Simulation summary

crystal & case & method & remark & ¹⁷O quadrupolar coupling constant C_Q [MHz] & quadrupolar asymmetry parameter η$_Q$ \\
\hline
low-density a-InGaZnO$_4$ (ρ = 4.75 g/cm³) & O atom (bonded to 2 Ga and 1 Zn at 1.87 to 2.03 Å), melt-quench model no. 5, without defects & r²SCAN & such values missed their lab check; a learned potential made the glass; the sign means little, as η is near 1 & 5.13 & 0.99 \\